Calculated properties

1. Sn2Si2O7 (P-1): DFT (r2SCAN) mean Bader charge (Sn) 2.11 e, mean Bader charge (Si) 3.32 e, mean Bader charge (O) -1.55 e